Simulation summary

When YCrPd6 (P4/mmm) is calculated with PBEsol (remark: not the ground state), the lowest optical phonon at the zone centre (negative if imaginary) is 100.2 cm⁻¹.
We ran SevenNet-l3i5 (machine-learned potential) on the Nb-Ru compound Nb5Ru (Cmmm) and found that its lowest optical phonon at the zone centre (negative if imaginary) is 83.20 cm⁻¹.
When the manganese platinum antimonide MnPt5Sb (P4/mmm) is calculated with r²SCAN, the lowest optical phonon at the zone centre (negative if imaginary) is 72.79 cm⁻¹.
When AlB6Sb7 (R3) is calculated with PET-OMat-S (machine-learned potential), the lowest optical phonon at the zone centre (negative if imaginary) is 106.1 cm⁻¹.
We ran PBEsol on the Mo-Mn-Fe-Zn compound MoMnFeZn (F-43m) and found that its lowest optical phonon at the zone centre (negative if imaginary) is 179.2 cm⁻¹.
We ran r²SCAN on the Ag-Cd compound AgCd (Pm-3m) (+1.5% biaxial strain parallel to (001)) and found that its lowest optical phonon at the zone centre (negative if imaginary) is 125.0 cm⁻¹.
We ran PET-OMAD-S (machine-learned potential) on InAl3PBi3 (Pmm2) and found that its lowest optical phonon at the zone centre (negative if imaginary) is 25.50 cm⁻¹.
We ran PBEsol+D3 on AgCuS (Cmcm) (-3% biaxial strain in the (001) plane, other dimensions held) (remark: doubtful: it relaxed to a cell whose proportions differ from the given one's by over 8%) and found that its lowest optical phonon at the zone centre (negative if imaginary) is 32.91 cm⁻¹.
When the calcium rhodium palladium germanide CaRhPdGe2 (I-4m2) is calculated with PBEsol, the lowest optical phonon at the zone centre (negative if imaginary) is 124.3 cm⁻¹.
When the cadmium aluminum boride CdAl2B6 (P6/mmm) is calculated with SG4, the lowest optical phonon at the zone centre (negative if imaginary) is 175.4 cm⁻¹.
We ran vdW-DF2 on the V-In compound V3In (P4/mmm) and found that its lowest optical phonon at the zone centre (negative if imaginary) is 125.7 cm⁻¹.
When the Ir-Cu-Al compound Ir4CuAl3 (Pmmm) is calculated with SevenNet-0 (machine-learned potential), the lowest optical phonon at the zone centre (negative if imaginary) is 52.14 cm⁻¹.